DFT results

crystal; space group; system; method; remark; substitution energy E_sub [eV]
GaAlNAs; R3m, rhombohedral; tin substitutional on aluminum (Sn_Al), 1-in-7 replacement; WC; doubtful: it includes the strain energy of another functional's geometry; 0.67